Simulation summary

Calculations on Br6 K2 Sn1 in P2$_1$/c, No. 14 with PBE yield a minimum nearest-neighbour distance for Sn of 2.648 angstrom.